| compound | space group | system | theory | result |
|---|---|---|---|---|
| HfZrWN₃ | C2 | - | PBE | V/N 11.4 Å3/atom |
| ZrSnS4 | P2/m | sheet, 2 layers | r2SCAN+D3(BJ) | calculated lowest direct band-gap energy E_dir 1.258 eV |